the (11-25) twin boundary in WC-type TaN by r2SCAN → nearest-neighbour N–N distance 2.52 Å, shortest N-Ta distance 1.98 Å, nearest-neighbour Ta–Ta distance 2.76 Å